Calculated properties

Within DFT (PBEsol), a substitutional nickel impurity at the manganese site (NiMn) in tetragonal manganese aluminum (P4/mmm, no. 123) (6.25% Ni) is found to have a cell parameter a of 2.735 Å, a unit-cell parameter c of 3.382 Å, a ⟨d⟩ from the doped site to its 12 NNs of 2.616 Å and a volumetric strain based on volume per atom of -0.885 %.
Within DFT (r2SCAN), a substitutional iron impurity at the titanium site (FeTi) (site 1 of 2) in tetragonal ordered Hf0.5Ti2.5NbN4 (I4/mmm, no. 139) (10% Fe) is found to have a DOS within ~0.4 eV of E_F of 0.451 states/eV per atom, a spin polarization near the Fermi level of -3.26 %, a net spin magnetisation per cell of 3.652 μ_B and a largest on-site spin moment of 3.316 μ_B.
Within MACE-MPA-0 (machine-learned potential), trigonal Ba2Sr2Ir2O9 (P-3m1, no. 164) is found to have a volume per atom of 17 Å3/atom.
Within PET-OMat-S (machine-learned potential), a neutral vacancy on the copper sublattice (VCu) (next to 2 Cu and 10 Pd) in monoclinic Pd7Cu3 (C2/m, no. 12) (30-atom cell, Pd-rich) is found to have an energy of formation of 1.1 eV.
A neutral vacancy on the bismuth sublattice (VBi) in trigonal Ba3ScBi2O9 (P-3m1, no. 164) (30-atom cell) was studied in DFT (r2SCAN), where its DOS within ~0.4 eV of E_F equals 0.646 states/eV per atom.
Within r2SCAN+D3(BJ), a neutral vacancy on the tellurium sublattice (VTe) (site 2 of 3) in trigonal ordered PtS0.8Se0.6Te0.6 (P3m1, no. 156) (45-atom cell) (remark: doubtful: the average over energy may be far from the value at the Fermi level itself, and can even change the other way) is found to have a DOS within ~0.4 eV of E_F of 0.275 states/eV per atom.
a tetragonal CaTiIr2Ge(100) slab (I-4m2, no. 119) (6.0 Å film) was studied in mBEEF, where its work function φ equals 3.9 eV.
A substitutional zinc impurity at the aluminum site (ZnAl) in rhombohedral Nb3Mo3PtAl (R3, no. 146) (1 in 4) was studied in r2SCAN+SOC, where its DOS within ~0.4 eV of E_F equals 0.997 states/eV per atom.